Calculated properties

- gas-phase reaction of NiCl2 with HN(CH3)2 giving Ni(N(CH3)2)Cl and HCl: PBE0-D3(BJ)//ωB97X-D3(BJ) (remark: the same calculation in ωB97M-V missed its lab check on activation energies; the saddle lies below the separated products) enthalpic barrier at 298 K from infinitely separated reactants along the triplet reaction path 37.2 kJ/mol
- the gas-phase oxidative addition Rh(EtCp) + CH3CH2I → Rh(C2H5)(EtCp)I: ωB97M-V//ωB97X-D3(BJ) (remark: this method missed its lab check on activation energies; backside and radical paths weren't searched) enthalpic barrier at 298 K from infinitely separated reactants along the triplet reaction path -47.2 kJ/mol
- gas-phase ligand exchange MoHCp(CO)3 + AlCl3 → MoCpCl(CO)3 + AlHCl2: PBE0-D3(BJ)//ωB97X-D3(BJ) (remark: not checked against measurements; the saddle lies below the separated products) activation enthalpy at 298 K relative to the separated reactants on the singlet surface 70.2 kJ/mol
- gas-phase conversion of SiF4 to SiF3NHN(CH3)2 via protonolysis by (CH3)2NNH2 with release of HF: PBE0-D3(BJ)//ωB97X-D3(BJ) (remark: the same calculation in ωB97M-V missed its lab check on activation energies) activation enthalpy at 298 K relative to the separated reactants on the singlet surface 92.2 kJ/mol
- the gas-phase abstraction Si(CH3)4 + CH3 → Si(CH2)(CH3)3 + CH4: ωB97M-V//ωB97X-D3(BJ) (remark: this method missed its lab check on activation energies) H(TS) − H(separated reactants) at 298 K on the doublet (S = 1/2) surface 51.4 kJ/mol
- gas-phase protolysis Pt(CH3)(NH2)2Cp + NH3 → Pt(NH2)3Cp + CH4: ωB97M-V//ωB97X-D3(BJ) (remark: this method missed its lab check on activation energies) activation enthalpy at 298 K relative to the separated reactants on the singlet surface 170.7 kJ/mol
- protonolysis reaction Co(CH2CHCH2)(CO)3 + (CH3)3CNH2 → Co((CH3)3CNH)(CO)3 + CH3CHCH2 in the gas phase: PW6B95-D3(BJ)//ωB97X-D3(BJ) (remark: the same calculation in ωB97M-V missed its lab check on activation energies) activation enthalpy at 298 K relative to the separated reactants on the singlet surface 109.8 kJ/mol
- gas-phase conversion of SiHI2CH3 to SiHI3 via protonolysis by HI with release of CH4: r2SCAN-D4//ωB97X-D3(BJ) (remark: the same calculation in ωB97M-V missed its lab check on activation energies) activation enthalpy at 298 K relative to the separated reactants on the singlet surface 170.7 kJ/mol